Calculated properties

Q: What does r2SCAN with independent particles and HSE06's gap, where absorption reaches 1 per μm give for GeSi7 in #215 (gap: HSE06, wavelength: 589, thickness: 500) (remark: 1.92 eV above the gap)?
A: The E(α = 1 μm⁻¹) is 2.88 eV.